First-principles data

1. BaSrPb (space group Pnma): HSE06 with spin-orbit coupling E_g,dir − E_g (HSE06+SOC) 0.00 eV, E_g(HSE06) − E_g(HSE06+SOC) 0.14 eV